[HSE] C14H12CoN8 (P-1, No. 2): computed direct gap E_g^dir = 3.01 eV
[r2SCAN+U] BaYNiO4 (I4mm, No. 107): O 2p orbital occupancy per atom = 5.1, oxygen 2p band centre (filled states only, Fermi level at zero) = -2.48 eV
[r²SCAN] BaNpO2(PO4)·H2O (P21/c, No. 14): net magnetic moment μ = 0.00 μB per atom
[r²SCAN] LaPt5Ge2 (Immm) (remark: metallic, and in good metals electrons carry most of the heat): bulk-to-shear modulus ratio = 3.44, compressional wave velocity = 4.06 km/s, transverse acoustic velocity = 1.86 km/s, average acoustic velocity = 2.09 km/s, θ_D = 239 K, amorphous limit of the lattice thermal conductivity = 0.63 W/mK
[r2SCAN+U] NiIrAsO6 (P-31c, No. 163): bulk-to-shear modulus ratio = 1.99, compressional wave velocity = 6.03 km/s, transverse acoustic velocity = 3.31 km/s, average acoustic velocity = 3.69 km/s, θ_D = 505 K, amorphous limit of the lattice thermal conductivity = 1.5 W/mK
[r²SCAN] TiTaMnFe (F-43m, No. 216): color coordinate L* = 81, CIELAB red-green coordinate a* = -1, colour coordinate b* = -3, CIE 1976 a,b chroma = 3
[r²SCAN] Ti2RhAu6 (C2/m): volume magnetization μ_0M = 0.010 T, DOS spin polarization at E_F = 4 %
[r²SCAN] Ti6AgSn (P-6m2): B_0 = 110 GPa
[r2SCAN+U] Rb2NaVF6 (R-3m, No. 166): elastic modulus c11 = 84.8 GPa, elastic modulus c12 = 29.1 GPa, elastic modulus c13 = 29.9 GPa, elastic modulus c33 = 84.4 GPa, elastic modulus c44 = 26.7 GPa, elastic modulus c14 = -1.1 GPa
[r²SCAN] Sc2Ir2Ga3Al (Cm, No. 8): ρλ figure of merit along the worst transport axis = 14.9 ×10⁻¹⁶ Ω m²
[r2SCAN+rVV10] C10H6N4O4S2 (P21/c): EFG tensor eigenvalue V_zz for S = -23.0 ×10²¹ V/m², electric field gradient asymmetry η at the sulfur nucleus = 0.91, absolute value of eQV_zz/h at the sulfur nucleus = 38.6 MHz, highest NQR transition frequency for S = 21.8 MHz
[r²SCAN] Cu3Ag (C2/m, No. 12): average interband ε₂ between 800 and 2500 nm = 4.3
[r2SCAN shifted to the HSE06 gap] K3PaU2O9 (P-3m1): direct-transition absorption onset at α = 1 × 10⁴ cm⁻¹ = 5.93 eV, computed excess of the optical onset over the energy gap = 2.03 eV, direct-transition absorption onset at α = 10 × 10⁴ cm⁻¹ = 5.98 eV, α_dir(589 nm) = 0.00 per μm, ideal PCE at 0.5 μm absorber thickness (direct transitions only) = 0.0 %
[r2SCAN+rVV10] Ba4Sb2O (P21/m, No. 11): energy separation between the two highest valence bands = 0.01 eV
[r2SCAN+rVV10] La4Cu3Sb8 (I-42m, No. 121): color coordinate L* = 71, CIELAB red-green coordinate a* = 0.00, colour coordinate b* = -1, CIE 1976 a,b chroma = 1
[r2SCAN+rVV10 shifted to the HSE06 gap] Sr3In2As4 (C2/m): refractive index along the b axis at 589 nm = 3.40, refractive index at 589 nm normal to the bc plane = 3.41, index of refraction for c-polarized light (589 nm) = 3.93
[r2SCAN+rVV10] RbLi2VS4 (Ama2, No. 40): absolute value of eQV_zz/h at the vanadium nucleus = 1.79 MHz, highest NQR transition frequency for V = 0.356 MHz
[r²SCAN] YbRe3O12 (P63/m, No. 176): VBM offset between the two spin channels = 0.03 eV, opposite-spin conduction band edge above the CBM = 3.30 eV
[r2SCAN+rVV10 shifted to the HSE06 gap] Ag2PbPuCl8 (P-1, No. 2): refractive index in the long-wavelength limit = 2.39, electronic part of the relative permittivity (ε_el) = 5.72, refractive index at 589 nm = 1.70, zero-frequency electronic birefringence Δn(0) = 0.537, 589 nm birefringence = 0.405, direct-transition absorption onset at α = 1 × 10⁴ cm⁻¹ = 0.90 eV
[r²SCAN] B2 TaRu (Pm-3m): computed energy band gap = 0.00 eV
[r²SCAN] Sc6Pd2In (Immm, No. 71): Sc 3d orbital occupancy per atom = 1.8, scandium 3d band centre (filled states only, Fermi level at zero) = -1.40 eV, Pd 4d orbital occupancy per atom = 9.2, palladium 4d band centre (filled states only, Fermi level at zero) = -3.98 eV, In 5s orbital occupancy per atom = 1.3, indium 5s band centre (filled states only, Fermi level at zero) = -5.95 eV
[r2SCAN+rVV10] AgAl4Te7 (Pmn21): D(E_F) = 0.087 per eV per atom
[r²SCAN] HfNi3P2 (C2/m, No. 12): DOS at the Fermi level (SOC included) = 0.45 per eV per atom, cohesive energy E_c including the spin-orbit interaction = 5.26 eV per atom
[HSE] NaLi2(CO3)2 (P-1, No. 2): computed energy gap for one spin direction = 8.05 eV